| Formula | Case | Functional | Remark | Initial-state chemical shift of the zinc 2p binding energy for one atom 2.1 Å from the centre of the defect, referenced to the perfect lattice [eV] | Initial-state ΔEB(Zn 2p) w.r.t. perfect crystal (avg. of 2 atoms at r = 2.8 Å from defect center, lower-valued of 2 site types at this r) [eV] | Zn 2p BE(defective) − BE(pristine), initial state only, 2-atom mean for the higher-valued of 2 kinds of site at 2.8 Å from the defect centre [eV] | Initial-state chemical shift of the Zn 2p binding energy with respect to the defect-free host, averaged over 2 atoms located 3.7 Å from the center of the defect [eV] | Initial-state chemical shift of the zinc 2p binding energy for one atom 4.6 Å from the centre of the defect, referenced to the perfect lattice [eV] |
|---|---|---|---|---|---|---|---|---|
| ZnO | S(O)-S(O) pair, q = +2 | DFT (r2SCAN) | such values missed their lab check, which had only other elements | 2.66 | 1.37 | 1.46 | 1.79 | 0.97 |